According to HSE06+D3, ZnGaCN3 (space group Cc) has a calculated least direct gap of 4.24 eV and a density of 5.09 g/cm³.
According to r²SCAN, the (331) surface of V2MoIn (space group Fm-3m) has a work function of 4.24 eV.
According to r2SCAN+U, Sr₃NiO₄ (strontium nickel oxide) (space group Pmmn, No. 59) has a magnetic moment of 0.00 μB per atom.
At the r2SCAN+rVV10 level, the (001) surface of YCrS3 (space group Pnma) shows a surface energy of 1.07 J/m².